Formula & Symmetry & System & experiment & Theory & Result \\
\hline
PtSn2S3Se3 & - & two-dimensional (2D) nanosheet & - & PBE & cell length a 3.738 Å; lattice constant b 19.32 Å; vertical height h between the lowest and highest atoms 3.233 Å \\
BaTaNb2O6 (barium tantalum niobium oxide) & Amm2 & - & - & LDA & cell length a 2.928 Å; lattice constant b 11.77 Å; c lattice constant 7.298 Å \\
GaAl2P3 & Imm2 & Si substituting for Ga, under -2% of biaxial strain in the (100) plane ({110} on the underlying cubic axes), 1 in 5 & - & PBEsol & cell length a 3.785 Å; lattice constant b 3.904 Å; c lattice constant 16.04 Å; doped-site bond distance d_avg, averaged over the 4 nearest neighbours 2.266 Å; volume change per atom -0.292 % \\
fcc Cu & - & substitutional Ni, 1 out of 27 & - & PBE & cell length a 3.630 Å; doped-site bond distance d_avg, averaged over the 12 nearest neighbours 2.556 Å; volume change per atom -0.370 % \\
ordered In0.25Ga0.25Al0.5P & Pm & Hg at the In position, 1 out of 4 & - & PBE & cell length a 6.898 Å; lattice constant b 3.943 Å; c lattice constant 6.912 Å; doped-site bond distance d_avg, averaged over the 4 nearest neighbours 2.526 Å; volume change per atom -0.245 % \\
CrVP2Se8 & C2 & - & - & rVV10 & cell length a 11.74 Å; lattice constant b 7.704 Å; c lattice constant 6.408 Å; mass per unit volume 4.564 g/cm^3; mean nearest-neighbor separation 2.314 Å; cell angle beta (conventional cell) 91.13 deg \\
damiaoite (In2Pt) & - & Ir at the Pt position, 1 out of 8 & - & r2SCAN & cell length a 6.405 Å; doped-site bond distance d_avg, averaged over the 8 nearest neighbours 2.746 Å; volume change per atom -0.288 % \\
InAl5N6 (indium aluminum nitride) & P3m1 & C at the N position (site 4 of 6), 5.56% C substitution & - & LDA & cell length a 3.149 Å; c lattice constant 15.48 Å; doped-site bond distance d_avg, averaged over the 4 nearest neighbours 2.038 Å; volume change per atom 0.473 % \\
Sr3HfTi2O9 (strontium hafnium titanium oxide) & P4/mmm & La at the Sr position (site 2 of 2), 1 out of 6 & - & PBE & cell length a 4.030 Å; c lattice constant 11.97 Å; doped-site bond distance d_avg, averaged over the 12 nearest neighbours 2.781 Å; volume change per atom 0.197 % \\
YRh2 & Fd-3m & La substituting for Y, 12.5% La & - & PBEsol & cell length a 7.462 Å; doped-site bond distance d_avg, averaged over the 16 nearest neighbours 3.151 Å; volume change per atom 0.832 % \\
NaSbO2 & C2/c & - & - & r2SCAN & cell length a 7.513 Å; lattice constant b 7.529 Å; c lattice constant 5.544 Å; mass per unit volume 4.799 g/cm^3; mean nearest-neighbor separation 2.058 Å; cell angle beta (conventional cell) 128.7 deg \\
WSSe & P3m1 & - & - & PBE+D3(BJ) & cell length a 3.216 Å; c lattice constant 24.92 Å; mass per unit volume 8.777 g/cm^3; mean nearest-neighbor separation 2.452 Å; average spacing between neighboring layers 6.229 Å \\
1T-HfSe2 & P-3m1 & - & a = 3.745, c = 6.16 Å (hexagonal) & PBE+D3(BJ) & cell length a 3.722 Å; c lattice constant 6.128 Å \\
LaIrGe (lanthanum iridium germanide) & I41md & Pb at the Ir position, 1 out of 10 & - & r2SCAN & cell length a 4.359 Å; c lattice constant 14.63 Å; doped-site bond distance d_avg, averaged over the 3 nearest neighbours 2.710 Å; volume change per atom 2.036 % \\
CoNiSi2 (cobalt nickel silicide) & Pmmm & Ir at the Co position, biaxial ε∥ = -3.6% on (100), doping level 1/8 & - & PBEsol & cell length a 2.673 Å; lattice constant b 3.043 Å; c lattice constant 5.345 Å; doped-site bond distance d_avg, averaged over the 14 nearest neighbours 2.603 Å; volume change per atom 2.499 % \\
ThCr2Si2-type BaCo2As2 & I4/mmm & Zn substituting for Co, 25% Zn & - & PBE & cell length a 4.033 Å; c lattice constant 12.68 Å; doped-site bond distance d_avg, averaged over the 4 nearest neighbours 2.487 Å; volume change per atom 3.852 % \\
Hf3Ti2N5 & C2/m & - & - & PBE & cell length a 10.42 Å; lattice constant b 3.149 Å; c lattice constant 7.697 Å; mass per unit volume 10.59 g/cm^3; mean nearest-neighbor separation 2.184 Å; cell angle beta (conventional cell) 119.4 deg \\
Ti-Nb-Co compound TiNbCo6 & P4/mmm & - & - & PBEsol & cell length a 3.556 Å; c lattice constant 7.095 Å; mass per unit volume 9.152 g/cm^3; mean nearest-neighbor separation 2.497 Å; average distance d_avg from Nb to the 12 nearest atoms 2.526 Å \\
Ge4Si3C & P3m1 & - & - & PBE & cell length a 3.798 Å; c lattice constant 12.60 Å \\
Ge5Si7 & P1 & Al substituting for Ge (site 5 of 5), 1 in 10 & - & PBEsol & cell length a 3.917 Å; lattice constant b 6.785 Å; c lattice constant 10.41 Å; doped-site bond distance d_avg, averaged over the 4 nearest neighbours 2.427 Å; volume change per atom 0.627 % \\
BeCl2 (beryllium chloride) & C2/c & O at the Cl position, 1 out of 20 & - & r²SCAN+D3(BJ) & cell length a 7.253 Å; lattice constant b 9.790 Å; c lattice constant 5.116 Å; doped-site bond distance d_avg, averaged over the 2 nearest neighbours 1.596 Å; volume change per atom -1.029 % \\
CSi3 & P3m1 & - & - & r2SCAN & cell length a 3.413 Å; c lattice constant 11.67 Å \\
HgGaAlTe4 & C2 & - & - & PBEsol & cell length a 8.629 Å; lattice constant b 11.84 Å; c lattice constant 6.105 Å; mass per unit volume 6.075 g/cm^3; mean nearest-neighbor separation 2.661 Å; average distance d_avg from Hg to the 4 nearest atoms 2.816 Å \\
WSiGe & Cmmm & Ga at the Si position, 1 out of 12 & - & LDA & cell length a 4.581 Å; lattice constant b 7.973 Å; c lattice constant 4.577 Å; doped-site bond distance d_avg, averaged over the 10 nearest neighbours 2.671 Å; volume change per atom 0.377 % \\
ordered In0.5Ga0.5Se & P-6m2 & Sn at the Ga position, 1 out of 8 & - & PBE+D3(BJ) & cell length a 3.927 Å; c lattice constant 16.31 Å; doped-site bond distance d_avg, averaged over the 4 nearest neighbours 2.672 Å; volume change per atom 1.275 % \\
InGa2P3 (indium gallium phosphide) & I-4m2 & Ge at the Ga position, 1 out of 10 & - & PBEsol & cell length a 3.957 Å; c lattice constant 16.82 Å; doped-site bond distance d_avg, averaged over the 4 nearest neighbours 2.411 Å; volume change per atom 0.856 % \\
Ga2NP & P3m1 & - & - & PBEsol & cell length a 3.502 Å; c lattice constant 5.841 Å \\
PtCoGeSi & Pm & Ga at the Si position (site 1 of 2), 25% Ga substitution & - & PBE & cell length a 5.414 Å; lattice constant b 3.486 Å; c lattice constant 6.162 Å; doped-site bond distance d_avg, averaged over the 8 nearest neighbours 2.639 Å; volume change per atom 1.277 % \\
In2Al2P2SbAs & Pm & - & - & PBEsol & cell length a 7.240 Å; lattice constant b 4.168 Å; c lattice constant 7.203 Å; mass per unit volume 4.395 g/cm^3; mean nearest-neighbor separation 2.464 Å; average distance d_avg from As to the 4 nearest atoms 2.557 Å \\
GeSi4C & P3m1 & - & - & PBEsol & cell length a 3.604 Å; c lattice constant 9.032 Å; mass per unit volume 3.219 g/cm^3; mean nearest-neighbor separation 2.131 Å; minimum atomic pair distance r_min 1.900 Å \\
2H-SiC & - & Al at the Si position, biaxial ε∥ = -0.75% on (0001), doping level 1/18 & - & PBEsol & cell length a 3.052 Å; c lattice constant 5.085 Å; doped-site bond distance d_avg, averaged over the 4 nearest neighbours 1.971 Å; volume change per atom 0.569 % \\
ordered TaW0.5Mo0.5P2 & Cm & As at the P position (next to 2 Mo and 4 Ta), 12.5% As substitution & - & r2SCAN & cell length a 8.683 Å; lattice constant b 3.290 Å; c lattice constant 8.659 Å; doped-site bond distance d_avg, averaged over the 6 nearest neighbours 2.547 Å; volume change per atom 1.343 % \\